DFT results

- orthorhombic CaSnPb<sub>3</sub>S<sub>5</sub> (Imm2): r2SCAN meta-GGA (remark: doubtful: the cell and its end members may not have kept one structure) ΔH<sub>mix</sub> relative to CaPb<sub>4</sub>S<sub>5</sub> (Immm) and CaSn<sub>4</sub>S<sub>5</sub> (Immm) 3.993 meV atom⁻¹
- orthorhombic CaSn<sub>2</sub>Pb<sub>2</sub>S<sub>5</sub> (Imm2): HISS (remark: doubtful: it includes the strain energy of another functional's geometry) ΔH<sub>mix</sub> relative to CaPb<sub>4</sub>S<sub>5</sub> (Immm) and CaSn<sub>4</sub>S<sub>5</sub> (Immm) 0.530 meV atom⁻¹
- orthorhombic CaSn<sub>3</sub>PbS<sub>5</sub> (Imm2): DFT (PBEsol) (remark: doubtful: the cell and its end members may not have kept one structure) ΔH<sub>mix</sub> relative to CaPb<sub>4</sub>S<sub>5</sub> (Immm) and CaSn<sub>4</sub>S<sub>5</sub> (Immm) -0.313 meV atom⁻¹